DFT results

Crystal; Space group; Method; Bulk modulus [GPa]
Cu₄PdNi; P4/mmm; r2SCAN; 177
IrYC₂; Amm2; r2SCAN; 173